Simulation summary

formula	space group	system	method	remark	result	experiment
tetragonal Mg₂CuAl	P4mm	Zn_Mg center (next to 1 Al, 4 Cu and 8 Mg), 1 in 16	r2SCAN meta-GGA	-	average DOS within approximately ±0.4 eV of the Fermi level 0.318 states/eV per atom	-
rhombohedral Tl₂Cr₂PbO₈	R3̄m	Cr_Tl (q = 0) center, 26-atom cell, from the pure elements	DFT-LDA	doubtful: it includes the strain energy of another functional's geometry	formation energy E_f 1.03 eV	-
tetragonal Zr₂Ni₂Au	P4/mbm	W_Zr center, 1 in 12	DFT (PBEsol)	-	energy of substitution 2.05 eV	-
hexagonal PdCu₂Sn₂(112̄0)	P6̄m2	8.8 Å film	r2SCAN meta-GGA	-	mean NN distance 2.586 angstrom; film thickness t from the outermost nuclear positions 7.532 angstrom; shortest interatomic distance 2.523 angstrom	-
rhombohedral Mg₂Pb₃S₃Se₂(112̄0)	R3̄m	4.0 Å film	rSCAN	-	valence band maximum below the vacuum level 5.56 eV	-
tetragonal Co₄CuGa₅(110)	P4/mmm	4.0 Å film	HSE06 hybrid DFT	-	net magnetic moment μ 0.66 μB/atom	-
tetragonal SRO	I4/mcm	Hf_Sr center, 1 in 8	r2SCAN meta-GGA	-	average DOS within approximately ±0.4 eV of the Fermi level 0.349 states/eV per atom; spin polarization ratio near the Fermi energy -91.18 %; total spin magnetic moment of the cell 14 μ_B; maximum atom-resolved spin moment 1.101 μ_B	-
tetragonal LaV₂Si₂C	P4/mmm	Va_C (q = 0) center, 24-atom cell, from the pure elements	DFT (PBEsol)	-	formation energy E_f 1.29 eV	-
monoclinic Hg₆SeTe₅	P2	Se_Te (q = 0) center (site 2 of 3), 24-atom cell, from the pure elements	MACE-MPA-0+D3(BJ) (machine-learned potential)	-	formation energy E_f -0.18 eV	-
orthorhombic magnesium orthosilicate	Cmc2₁	Nb_Mg center (4-fold site), 1 in 12	HSE06 hybrid DFT	-	computed largest energy gap near the Fermi level 4.368 eV; computed HOMO-LUMO gap 1.322 eV; total spin magnetic moment of the cell 1 μ_B; maximum atom-resolved spin moment 0.601 μ_B	undoped Mg2SiO4 (forsterite, Pnma): band gap 8.8 eV
rhombohedral PtTe	R3̄m	Se_Te center, 1 in 26	r2SCAN+D3(BJ)	-	average DOS within approximately ±0.4 eV of the Fermi level 0.420 states/eV per atom	-
monoclinic La₂YLuO₆	P2₁/c	-	DFT (PBEsol)	-	bulk modulus B0 149 GPa	-
Ge2Si5C5Sn2	R3m	neutral Cu interstitial, 42-atom cell, from the pure elements	HSE06 hybrid DFT	doubtful: it includes the strain energy of another functional's geometry	formation energy E_f 1.71 eV	-
hexagonal La₃CoGa₃Ge₂(101̄0)	P6̄2m	18.6 Å film	r2SCAN meta-GGA	-	computed bandgap energy 0.00 eV	-
rhombohedral NiAgCu₄Al₂(112̄0)	R3m	6.2 Å film	r2SCAN+rVV10	doubtful: it includes the strain energy of another functional's geometry	surface energy 1.71 J m-2	-
tetragonal V₅MoFe₂	I4/mmm	W_Mo center, 1 in 4	HISS	-	average DOS within approximately ±0.4 eV of the Fermi level 0.388 states/eV per atom	-
Cs4PdPtNi2H12	C2/m	-	DFT (PBEsol)	-	cell volume per atom 16.4 Å³ per atom	-
orthorhombic SrCaMgP₂	Cmc2₁	-	TASK	-	hole effective mass (harmonic mean over directions) 0.639 m_0	-
silicon monotelluride	-	Ga_Si center in a sheet, 1 in 18	r2SCAN meta-GGA	doubtful	E_vac − EF 4.54 eV	-
PdPtNi6B4	Amm2	-	TPSS	doubtful: it includes the strain energy of another functional's geometry	mixing energy relative to PdNi₃B₂ and PtNi₃B₂ in the Fmm2 structure -0.445 meV/atom	-
tetragonal La₂Co₃PtAs₄	P4̄m2	Co_As (q = 0) center (site 2 of 3), 30-atom cell	DFT (PBEsol)	-	average DOS within approximately ±0.4 eV of the Fermi level 0.645 states/eV per atom; spin polarization ratio near the Fermi energy -12.25 %; total spin magnetic moment of the cell 5.873 μ_B; maximum atom-resolved spin moment 1.489 μ_B	-
Ag4Cu	Cmcm	(001) surface, 6.0 Å film	SOGGA	-	E_vac − EF 4.33 eV	-
monoclinic scandium(III) sulfide(010)	C2/c	16.3 Å film	DFT (PBEsol)	-	surface energy 0.54 J m-2	-
LaAu5Ga2Sn	P4/mmm	neutral Au vacancy (8-fold site), 36-atom cell, from the pure elements	DFT-LDA	doubtful: it includes the strain energy of another functional's geometry	formation energy E_f 0.96 eV	-